Crystal & Symmetry & Functional & Result \\
\hline
Zr4GeSb7 & Pm & r2SCAN & ⟨V_Bader⟩(Zr) 15.6 Å3; ⟨V_Bader⟩(Ge) 21.5 Å3; ⟨V_Bader⟩(Sb) 28.3 Å3 \\
SrIrAl2 & Cmcm & r2SCAN & ⟨V_Bader⟩(Sr) 20.5 Å3; ⟨V_Bader⟩(Ir) 41.5 Å3; ⟨V_Bader⟩(Al) 13.4 Å3 \\
Ba7IrAu3 & Cm & r2SCAN & ⟨V_Bader⟩(Ba) 36.4 Å3; ⟨V_Bader⟩(Ir) 43.0 Å3; ⟨V_Bader⟩(Au) 48.0 Å3 \\
tetragonal MgMn2FeC & P4/mmm & r2SCAN & ⟨V_Bader⟩(Mg) 5.8 Å3; ⟨V_Bader⟩(Mn) 15.3 Å3; ⟨V_Bader⟩(Fe) 15.7 Å3; ⟨V_Bader⟩(C) 11.2 Å3 \\
ZrAt2Br & Cmcm & r2SCAN+rVV10 & ⟨V_Bader⟩(Zr) 15.5 Å3; ⟨V_Bader⟩(At) 49.2 Å3; ⟨V_Bader⟩(Br) 36.8 Å3 \\
monoclinic Mg2CrTiN4 & P2/m & r2SCAN & ⟨V_Bader⟩(Mg) 4.5 Å3; ⟨V_Bader⟩(Cr) 7.5 Å3; ⟨V_Bader⟩(Ti) 7.1 Å3; ⟨V_Bader⟩(N) 13.0 Å3 \\
Pb4Po3I2 & C2/m & r2SCAN+rVV10 & ⟨V_Bader⟩(Pb) 28.9 Å3; ⟨V_Bader⟩(Po) 45.1 Å3; ⟨V_Bader⟩(I) 49.3 Å3 \\
triclinic C4H4ON2S & P-1 & r2SCAN+rVV10 & ⟨V_Bader⟩(C) 8.4 Å3; ⟨V_Bader⟩(H) 4.1 Å3; ⟨V_Bader⟩(O) 18.0 Å3; ⟨V_Bader⟩(N) 13.3 Å3; ⟨V_Bader⟩(S) 30.2 Å3 \\
monoclinic Y5Se2S5 & C2/m & r2SCAN & ⟨V_Bader⟩(Y) 15.0 Å3; ⟨V_Bader⟩(Se) 32.8 Å3; ⟨V_Bader⟩(S) 29.1 Å3 \\
tetragonal Ta3Fe & P4/mmm & r2SCAN & ⟨V_Bader⟩(Ta) 16.8 Å3; ⟨V_Bader⟩(Fe) 14.8 Å3 \\
trigonal CsTmMo2O8 & P-3m1 & r2SCAN & ⟨V_Bader⟩(Cs) 36.5 Å3; ⟨V_Bader⟩(Tm) 12.5 Å3; ⟨V_Bader⟩(Mo) 11.6 Å3; ⟨V_Bader⟩(O) 19.6 Å3 \\
monoclinic MgMnV2O6 & Cm & r2SCAN+U & ⟨V_Bader⟩(Mg) 5.0 Å3; ⟨V_Bader⟩(Mn) 11.8 Å3; ⟨V_Bader⟩(V) 8.1 Å3; ⟨V_Bader⟩(O) 17.4 Å3 \\
tetragonal DyPd2Si2 & I4/mmm & r2SCAN & ⟨V_Bader⟩(Dy) 16.2 Å3; ⟨V_Bader⟩(Pd) 18.6 Å3; ⟨V_Bader⟩(Si) 15.5 Å3 \\
orthorhombic Zn3Ti2O7 & Cmc21 & r2SCAN & ⟨V_Bader⟩(Zn) 9.3 Å3; ⟨V_Bader⟩(Ti) 6.8 Å3; ⟨V_Bader⟩(O) 11.5 Å3 \\
monoclinic SrNi2(AsO4)2·2H2O & C2/m & r2SCAN+U & ⟨V_Bader⟩(Sr) 17.3 Å3; ⟨V_Bader⟩(Ni) 8.8 Å3; ⟨V_Bader⟩(H) 1.5 Å3; ⟨V_Bader⟩(As) 7.6 Å3; ⟨V_Bader⟩(O) 13.9 Å3 \\
tetragonal La5SnSb4 & I4/m & r2SCAN+rVV10 & ⟨V_Bader⟩(La) 24.8 Å3; ⟨V_Bader⟩(Sn) 44.9 Å3; ⟨V_Bader⟩(Sb) 44.9 Å3 \\
Pd5AuSi & P4/mmm & r2SCAN & ⟨V_Bader⟩(Pd) 16.2 Å3; ⟨V_Bader⟩(Au) 17.8 Å3; ⟨V_Bader⟩(Si) 9.3 Å3 \\
monoclinic Pd7In3 & C2/m & r2SCAN & ⟨V_Bader⟩(Pd) 16.8 Å3; ⟨V_Bader⟩(In) 15.0 Å3 \\
tetragonal Pd5CuAu4 & P4/mmm & r2SCAN & ⟨V_Bader⟩(Pd) 15.2 Å3; ⟨V_Bader⟩(Cu) 10.9 Å3; ⟨V_Bader⟩(Au) 17.2 Å3 \\
Rh4IrIn5 & P4/mmm & r2SCAN & ⟨V_Bader⟩(Rh) 17.9 Å3; ⟨V_Bader⟩(Ir) 20.1 Å3; ⟨V_Bader⟩(In) 14.6 Å3 \\
triclinic C13H11N3O2S & P-1 & r2SCAN+rVV10 & ⟨V_Bader⟩(C) 10.6 Å3; ⟨V_Bader⟩(H) 6.6 Å3; ⟨V_Bader⟩(O) 17.7 Å3; ⟨V_Bader⟩(N) 12.8 Å3; ⟨V_Bader⟩(S) 5.9 Å3 \\
orthorhombic C9H7NS & P212121 & r2SCAN+rVV10 & ⟨V_Bader⟩(C) 11.0 Å3; ⟨V_Bader⟩(H) 6.3 Å3; ⟨V_Bader⟩(N) 15.7 Å3; ⟨V_Bader⟩(S) 24.7 Å3 \\
trigonal KLiPbF6 & P-31c & r2SCAN & ⟨V_Bader⟩(K) 20.7 Å3; ⟨V_Bader⟩(Li) 3.0 Å3; ⟨V_Bader⟩(Pb) 13.2 Å3; ⟨V_Bader⟩(F) 17.1 Å3 \\
triclinic CuFeIBr3 & P1 & r2SCAN+U+rVV10 & ⟨V_Bader⟩(Cu) 15.4 Å3; ⟨V_Bader⟩(Fe) 13.1 Å3; ⟨V_Bader⟩(I) 43.1 Å3; ⟨V_Bader⟩(Br) 35.7 Å3 \\